DFT results

We ran PBE0-D3(BJ) on gaseous LaCl2(NCO) and found that its distance from the central La to the ligand Cl atom is 2.579 Å, its distance from the central La to the ligand N atom is 2.258 Å, its q_IAO of the central La is 1.27 e and its net Bader charge on the La center is 2.15 e.
We ran ωB97X-D3(BJ) on gaseous LaCl (name: lanthanum monochloride) (remark: a ground state's spin is unsure) and found that its r(La-Cl) is 2.531 Å.
We ran PBE0-D3(BJ) on gaseous LaCl2I and found that its distance from the central La to the ligand Cl atom is 2.563 Å, its distance from the central La to the ligand I atom is 2.970 Å, its q_IAO of the central La is 1.13 e and its net Bader charge on the La center is 2.05 e.
We ran PBE0-D3(BJ) on gaseous LaCl3(NH2Me) and found that its distance from the central La to the ligand Cl atom is 2.610 Å, its distance from the central La to the ligand N atom is 2.582 Å, its q_IAO of the central La is 1.13 e and its net Bader charge on the La center is 2.10 e.
When gaseous LaCl2(OMe) (name: dichloro(methoxo)lanthanum) is calculated with ωB97X-D3(BJ), the central atom–ligand distance d(La–Cl) is 2.622 Å, the r(La-O) is 2.133 Å, the angle Cl-La-Cl is 121 degrees, the Cl-La-O bond angle (min.) is 115 degrees and the maximum Cl-La-O angle is 116 degrees.